DFT results

compound  symmetry  method  result
Ti2SSe2Te  P3m1  HSE06+D3(BJ)  C33 66.00 GPa; C44 24.81 GPa; Hill-averaged Poisson ratio 0.202
Al3Ag2La  P6/mmm  PBEsol  C33 181.7 GPa; C44 58.63 GPa; Hill-averaged Poisson ratio 0.254; polycrystalline P-wave velocity 5.155 km/s; polycrystalline shear wave velocity 2.962 km/s; θ_D from elastic constants 364.7 K
SrCuSeF  P4/nmm  r2SCAN  C33 87.08 GPa; C44 11.17 GPa; Hill-averaged Poisson ratio 0.363; polycrystalline P-wave velocity 4.102 km/s; polycrystalline shear wave velocity 1.903 km/s; θ_D from elastic constants 242.6 K
Y4Ge2N  I4/mmm  PBEsol  C33 160.0 GPa; C44 34.58 GPa; Hill-averaged Poisson ratio 0.264; polycrystalline P-wave velocity 5.308 km/s; polycrystalline shear wave velocity 3.006 km/s; θ_D from elastic constants 354.1 K
ordered Ba2As0.5P0.5  P4/mmm  HSE06  C33 62.74 GPa; C44 8.87 GPa; Hill-averaged Poisson ratio 0.299; polycrystalline P-wave velocity 3.194 km/s; polycrystalline shear wave velocity 1.710 km/s; θ_D from elastic constants 167.9 K
VTa4  R-3m  PBEsol  C33 288.8 GPa; C44 63.11 GPa; Drude plasma energy ħω_p averaged over directions 6.930 eV; basal-plane Drude plasma energy ħω_p 6.850 eV; bare c-axis plasma frequency ω_p,c 7.088 eV; directionally averaged resistivity–mean free path product 5.231 10⁻¹⁶ Ω m²
Zn4PdHf  P6/mmm  PBEsol  C33 214.9 GPa; C44 45.27 GPa; Drude plasma energy ħω_p averaged over directions 4.676 eV; basal-plane Drude plasma energy ħω_p 4.373 eV; bare c-axis plasma frequency ω_p,c 5.231 eV; directionally averaged resistivity–mean free path product 16.16 10⁻¹⁶ Ω m²
AlGaIn4N6  P3m1  PBEsol  C33 286.5 GPa; C44 54.02 GPa; Hill-averaged Poisson ratio 0.313; H_V (empirical estimate) 9.671 GPa; polycrystalline P-wave velocity 6.081 km/s; polycrystalline shear wave velocity 3.174 km/s